[AM05+U] tetragonal Cs₂NaFeBr₆ [#139] (remark: not the ground state): maximum site-projected spin moment = 4.111 μ_B
[r2SCAN+rVV10] orthorhombic La₂NiSb [#62]: average volume per atom = 27 Å3/atom
[HSE06] orthorhombic Ta₃V₃Co₁₀ [#44] (remark: doubtful: it includes the strain energy of another functional's geometry): formation energy = 0.2 eV atom⁻¹
[HSE06] orthorhombic Cd₃S₂Te [#43], (010)-oriented surface, 19.2 Å film: mean distance to the closest neighbouring atom = 2.575 Å, extent of the slab's atomic coordinates along the surface normal = 17.79 Å, minimum interatomic distance = 2.462 Å
[PBEsol] monoclinic Y₃Cu₇Zn₂ [#12], neutral yttrium-site vacancy (V_Y) (16-fold site), 36-atom cell, from the pure elements: formation energy E_f = 1.7 eV
[MACE-MPA-0 (machine-learned potential)] rhombohedral Ba₂AgSi [#160]: average volume per atom = 41 Å3/atom
[HSE06] Nb₈Pt, (110) film, about 14 Å thick, with Mo for the outermost Nb: work function Φ = 4.7 eV
[PET-OMAD-S (machine-learned potential)] Li2O [Pnma], (001) surface, 14.6 Å film: γ_surf = 0.6 J m-2
[MVS] Ta2NbRu [Fm-3m], neutral Ru vacancy, 32-atom cell: DOS within ~0.4 eV of EF = 0.770 states/eV per atom
[HSE06] Sc6NiGa5 [Cmmm], (010) surface, 6.9 Å film (remark: doubtful: it includes the strain energy of another functional's geometry): γ_surf = 1.2 J m-2
[HISS] tetragonal In₄GaAs₅ [#82], (100)-oriented surface, 4.7 Å film (remark: doubtful: it includes the strain energy of another functional's geometry): γ_surf = 1.1 J m-2
[LDA] rhombohedral Ag₄Mn₃Te₈ [#166], chromium dopant on a manganese site (Cr_Mn), 1 in 6: DOS within ~0.4 eV of EF = 0.665 states/eV per atom, spin polarization P close to the Fermi level = 22.14 %, total magnetic moment per cell = 17.78 μ_B, maximum site-projected spin moment = 4.080 μ_B
[PET-OMat-S (machine-learned potential)] monoclinic Ti₂Nb₂CN₃ [#12]: formation energy = -1.2 eV atom⁻¹
[r2SCAN+D3(BJ)] orthorhombic Ca₄AuSnN₂ [#38], (110)-oriented surface, 4.3 Å film: work function Φ = 3.2 eV
[N12-SX] monoclinic Cs₂SnZn₂Te₄ [#12], (010)-oriented surface, 9.0 Å film: electron affinity = 2.3 eV
[vdW-DF2] tetragonal Ti₃Ir₂Pd [#123], neutral titanium-on-palladium antisite defect (Ti_Pd), 24-atom cell, from the pure elements (remark: doubtful: it includes the strain energy of another functional's geometry): formation energy E_f = 1.4 eV
[HISS] FePd3Cu [Cmcm], (100) surface, 3.9 Å film: work function Φ = 4.7 eV
[PBEsol] tetragonal Ti₂TaGe [#123], (110)-oriented surface, 7.0 Å film: DOS within ~0.2 eV of EF = 0.973 states/eV per atom
[PBEsol] BaPt4Al4 [I4/m]: DOS within ~0.2 eV of EF = 0.375 states/eV per atom, modulus of rigidity (Hill average) = 33.02 GPa, VRH-averaged elastic modulus E = 90.38 GPa, elastic modulus C11 = 146.2 GPa, elastic modulus C12 = 108.2 GPa, elastic modulus C13 = 71.79 GPa
[HSEsol] RuRhAl2 [Fm-3m], (110) surface, 6.3 Å film (remark: doubtful): DOS within ~0.2 eV of EF = 0.372 states/eV per atom
[r2SCAN+D4] monoclinic SrAlSiN₃ [#4], carbon dopant on a nitrogen site (C_N) (next to 1 Al and 2 Si), 1 in 24: calculated widest gap in the density of states around EF = 2.780 eV, calculated energy gap between occupied and unoccupied states = 0.979 eV
[r2SCAN+D3(BJ)] 1T-SiTe₂, bismuth dopant on a tellurium site (Bi_Te), 1 in 36: lattice constant a = 3.776 Å, lattice parameter c = 6.741 Å, mean dopant–neighbour distance over the 3 closest atoms = 2.840 Å, relative variation of the volume per atom = -0.173 %
[HSE06] tetragonal Sc₄FeCo₃ [#139], (100)-oriented surface, 10.8 Å film: DOS within ~0.2 eV of EF = 0.320 states/eV per atom, spin polarization P close to the Fermi level = 28.85 %, maximum site-projected spin moment = 2.865 μ_B
[HISS] rhombohedral CdZn₄Se₂Te₃ [#160], (112̄0)-oriented surface, 8.4 Å film: electron affinity = 3.4 eV